DFT results

When a Zn atom (bonded to 4 O; 3.61 Å from the defect) (the lower in shift of 2 such) at interstitial H (charge +1; as a hydroxyl; nearest metals In at 2.6 Å, In at 2.6 Å, Ga at 2.8 Å, Zn at 3.4 Å and In at 3.5 Å) in a-InGaZnO4 at a low density of 4.75 g/cm³ is calculated with DFT (r2SCAN) (remark: not checked against measurements; a learned potential made the glass; without the cell's charged background, about 0.2 eV higher per unit of positive charge; with the core hole its sign may differ), the initial-state Zn 1s binding-energy shift (relative to its element's mean in the defect-free film) is -0.27 eV and the initial-state Zn 1s binding-energy shift (relative to the same atom without the defect) is -0.07 eV.